formula	space group	theory	DOS within ~0.4 eV of E_F [states/eV per atom]
TaMo₃S₆Se₂	P6̄m2	r²SCAN+D3(BJ)+SOC	0.178
Ti₂Ta₂N₃	Fmmm	hybrid DFT (HSE06)	0.345